[DFT (r2SCAN)] C2Si3Ge5 (R3m) (remark: without LO-TO splitting): highest Γ-point phonon frequency = 655 cm⁻¹
[DFT (LDA)] CaIr2Ge2 (calcium iridium germanide) (I4/mmm, no. 139) (remark: without LO-TO splitting): highest Γ-point phonon frequency = 305 cm⁻¹
[DFT (PBEsol)] Ag2InAlS2Se2 (P1) (remark: without LO-TO splitting): highest Γ-point phonon frequency = 415 cm⁻¹
[MACE-MPA-0 (machine-learned potential)] intermetallic LiZrPtIn (F-43m, no. 216) (remark: without LO-TO splitting): highest Γ-point phonon frequency = 380 cm⁻¹
[WC] KNaCdTe2 (potassium sodium cadmium telluride) (I-4m2, no. 119) (remark: without LO-TO splitting): highest Γ-point phonon frequency = 223 cm⁻¹
[DFT (PBEsol)] LaGaF6 (lanthanum gallium fluoride) (R-3, no. 148), at the lattice parameters of LaRhF6 (remark: without LO-TO splitting): highest Γ-point phonon frequency = 596 cm⁻¹
[DFT (PBEsol)] CaBeSi2N4 (I-4, no. 82) (remark: without LO-TO splitting): highest Γ-point phonon frequency = 876 cm⁻¹
[PET-OMAD-S (machine-learned potential)] MgGeP2O8 (C2/m, no. 12) (remark: without LO-TO splitting): highest Γ-point phonon frequency = 1213 cm⁻¹